DFT (r2SCAN) run on La2Cu4GaGe3 in P-4m2 finished: average Bader volume of La = 21.4 Å^3, average Bader volume of Cu = 15.1 Å^3, average Bader volume of Ga = 17.2 Å^3, average Bader volume of Ge = 20.0 Å^3
DFT (r2SCAN) run on Hf2Rh3Ir3 in Pmmm, 193Ir Mössbauer spectrum finished: site-averaged isomer shift δ_IS (rel. to Ir metal) = 0.81 mm/s
r2SCAN+U run on MgV2O2F6 in P1 finished: occupation n_3d per V atom = 2.9, normalized first moment of the occupied V 3d projected density of states about the VBM = -3.63 eV, occupation n_2p per O atom = 4.7, normalized first moment of the occupied O 2p projected density of states about the VBM = -3.85 eV, occupation n_2p per F atom = 5.7, normalized first moment of the occupied F 2p projected density of states about the VBM = -4.34 eV
DFT (r2SCAN) run on Sc4Cu2ZnGa in R-3m finished: Sc-3d N(E_F) per eV per Sc atom = 0.83, Cu-3d N(E_F) per eV per Cu atom = 0.15, Zn-3d N(E_F) per eV per Zn atom = 0.014, Ga-4s N(E_F) per eV per Ga atom = 0.013, Ga-4p N(E_F) per eV per Ga atom = 0.43
hybrid DFT (HSE06) run on FrWF6 in C2/c finished: largest sphere-integrated W moment magnitude = 0.44 μB
r2SCAN+rVV10 shifted to the HSE06 gap run on C9H14N2O2S2 in P-1 finished: index of refraction at 7° to the b-axis for a wavelength of 589 nm = 1.65, 589 nm index of refraction with vibration direction nearly normal to (001) = 1.80, n(589 nm) at 3° from the a axis = 1.92
DFT (r2SCAN) run on CuScSe2 in P2_1/c finished: electron DOS effective mass = 1.8 m₀, electron effective density of states (Nc) at 300 K = 5.9e+19 per cm³, energy offset of the second conduction band from the first = 0.00 eV, hole effective mass m_h* = 0.60 m₀, hole DOS mass m_dh = 0.93 m₀, effective DOS N_v (T = 300 K) = 2.3e+19 per cm³
r2SCAN+rVV10 run on BaRuSb2 in Cmcm finished: Im ε_inter at ħω = 0.5 eV = 42, Im ε_inter at ħω = 0.75 eV = 32, Im ε_inter at ħω = 1 eV = 22, Im ε_inter at ħω = 1.25 eV = 15, Im ε_inter at ħω = 1.5 eV = 13, Im ε_inter at ħω = 2 eV = 12
DFT (r2SCAN) run on AgAuF5 in P-1 finished: shear modulus μ = 12.9 GPa, Young's modulus of elasticity = 34.2 GPa, Poisson ratio = 0.32, density = 6.20 g/cm³, K = 24.3 GPa, A^U = 9.6
hybrid DFT (HSE06) run on K2Li2NpSe4 in C2/m finished: theoretical bandgap energy = 2.30 eV
DFT (r2SCAN) run on Ba3In2Sn9 in Immm finished: shortest In–Sn bond length = 3.01 Å, shortest Sn–Sn bond length = 3.04 Å, shortest Ba–In bond length = 3.55 Å, shortest Ba–Sn bond length = 3.76 Å
DFT (r2SCAN) run on Bi2O2(BO3) in Cmc2_1 finished: shortest B–O bond length = 1.37 Å, shortest Bi–O bond length = 2.24 Å
r2SCAN+U run on CrV2O4 in I4_1/a finished: occupation n_3d per Cr atom = 4.4, normalized first moment of the occupied Cr 3d projected density of states about the VBM = -1.76 eV, occupation n_3d per V atom = 3.2, normalized first moment of the occupied V 3d projected density of states about the VBM = -2.99 eV, occupation n_2p per O atom = 5.0, normalized first moment of the occupied O 2p projected density of states about the VBM = -5.20 eV
DFT (r2SCAN) run on Mg2IrGe2 in P4/mbm, 193Ir Mössbauer parameters finished: Ir isomer shift relative to Ir metal = -0.29 mm/s
DFT (r2SCAN) run on MnB2 in Immm finished: Im ε_inter at ħω = 0.5 eV = 28, Im ε_inter at ħω = 0.75 eV = 21, Im ε_inter at ħω = 1 eV = 22, Im ε_inter at ħω = 1.25 eV = 21, Im ε_inter at ħω = 1.5 eV = 18, Im ε_inter at ħω = 2 eV = 18
r2SCAN + SOC run on Ra2CeO4 in Pbam finished: SOC-induced valence-band spin splitting = 0.00 meV, spin-splitting coefficient α_VB = 0.00 eV Å, spin splitting of the conduction band = 0.00 meV, spin-splitting strength α in the conduction band = 0.00 eV Å
DFT (r2SCAN) run on La2RuPt3Ge4 in P-4m2 finished: theoretical band gap with SOC = 0.00 eV
DFT (r2SCAN) run on EuAmO4 in R-3m finished: magnetization = 1.50 T, spin polarization of the density of states at the Fermi level = 100 %
DFT (r2SCAN) run on Ta2Pd9Ag in P4/mmm finished: Im ε_inter at ħω = 0.5 eV = 13, Im ε_inter at ħω = 0.75 eV = 12, Im ε_inter at ħω = 1 eV = 27, Im ε_inter at ħω = 1.25 eV = 39, Im ε_inter at ħω = 1.5 eV = 36, Im ε_inter at ħω = 2 eV = 41
DFT (r2SCAN) run on Zr2RuZn in P4/mmm (remark: metallic, and in good metals electrons carry most of the heat) finished: electronic thermal conductivity from the Wiedemann–Franz law at 300 K = 27 W/mK, K/G = 2.32, v_l = 5.33 km s⁻¹, transverse acoustic velocity = 2.79 km s⁻¹, average acoustic velocity = 3.12 km s⁻¹, T_Debye = 355 K, minimum lattice thermal conductivity = 0.89 W/mK
DFT (r2SCAN) run on SiSCl in P-1 finished: r²SCAN bandgap excluding SOC = 2.77 eV
DFT (r2SCAN) run on Sr3PdIn3Sn2 in P-62m finished: worst-axis resistivity scaling figure of merit ρ_0 × λ = 27.9 ×10⁻¹⁶ Ω m²
DFT (r2SCAN) run on Hf2Rh5Al in Pbam finished: mean imaginary dielectric constant ε₂ due to interband transitions at wavelengths of 800 to 2500 nm = 31
DFT (r2SCAN) run on Ca2Mg3Cd in P63/mmc finished: Im ε_inter at ħω = 0.5 eV = 67, Im ε_inter at ħω = 0.75 eV = 62, Im ε_inter at ħω = 1 eV = 47, Im ε_inter at ħω = 1.25 eV = 30, Im ε_inter at ħω = 1.5 eV = 23, Im ε_inter at ħω = 2 eV = 8.3
DFT (r2SCAN) run on La2MnCu3Ge4 in P-4m2 finished: DOS(E_F) = 0.23 per eV per atom
r2SCAN+rVV10 run on C20H11ClN2O2 in P-1 finished: occupation n_2p per C atom = 2.7, normalized first moment of the occupied C 2p projected density of states about the VBM = -5.02 eV, occupation n_1s per H atom = 0.7, normalized first moment of the occupied H 1s projected density of states about the VBM = -5.84 eV, occupation n_2p per O atom = 4.5, normalized first moment of the occupied O 2p projected density of states about the VBM = -3.97 eV
DFT (r2SCAN) run on MgZr2In in I4/mmm finished: occupation n_4d per Zr atom = 3.3, occupied Zr 4d band centre relative to E_F = -1.34 eV, occupation n_5s per In atom = 1.2, occupied In 5s band centre relative to E_F = -6.04 eV, occupation n_5p per In atom = 2.8, occupied In 5p band centre relative to E_F = -2.24 eV
r2SCAN+rVV10 run on Li4CuI5 in R3m finished: E(VB) − E(VB−1) = 0.00 eV
r2SCAN+rVV10 run on RbCrSnS4 in Pm finished: E_form = -1.01 eV per atom
r2SCAN+rVV10 run on Lu2Te3 in Fddd finished: m_e* = 0.31 m₀
DFT (r2SCAN) run on TiAuGa in F-43m finished: average Bader volume of Ti = 11.1 Å^3, average Bader volume of Au = 27.1 Å^3, average Bader volume of Ga = 17.1 Å^3
DFT (r2SCAN) run on AgMoTeO6 in P-31c finished: mean atomic volume = 13.4 Å³/atom